DFT results

| Compound | Symmetry | Functional | Result |
|---|---|---|---|
| Cs8OCl3F3 | R-3m | r²SCAN+rVV10 | mean net atomic charge of Cs from Bader analysis 0.83 e; mean net atomic charge of O from Bader analysis -1.44 e; mean net atomic charge of Cl from Bader analysis -0.85 e; mean net atomic charge of F from Bader analysis -0.89 e |
| Hf2Zr3Zn3 | Immm | r2SCAN meta-GGA | mean net atomic charge of Hf from Bader analysis 0.15 e; mean net atomic charge of Zr from Bader analysis 1.04 e; mean net atomic charge of Zn from Bader analysis -1.14 e |
| CoPt9Ga2 | P4/mmm | r2SCAN meta-GGA | mean net atomic charge of Co from Bader analysis 0.82 e; mean net atomic charge of Pt from Bader analysis -0.31 e; mean net atomic charge of Ga from Bader analysis 0.99 e |
| La2YBi3 | P-3m1 | r²SCAN+rVV10 | mean net atomic charge of La from Bader analysis 1.55 e; mean net atomic charge of Y from Bader analysis 1.71 e; mean net atomic charge of Bi from Bader analysis -1.60 e |